[r2SCAN molecular dynamics] initially bare TiN(100), then modified (N replaced by O: 5.6 per nm²), recoil ejection of Ti from the surface, kick along the outward normal to the Ti atom, which has 3 Ti-N and 2 Ti-O bonds to the surface and lies 0.27 Å below the highest atom, 0.71 nm² cell at 0 K, one trajectory after a recoil of 7.839 eV: restoring force on Ti at 9.51 fs = 2.15 eV/Å, restoring force on Ti at 20.18 fs = 3.12 eV/Å, restoring force on Ti at 32.49 fs = 3.00 eV/Å, restoring force on Ti at 44.83 fs = 2.50 eV/Å, restoring force on Ti at 61.64 fs = 1.44 eV/Å, restoring force on Ti at 84.1 fs = 0.77 eV/Å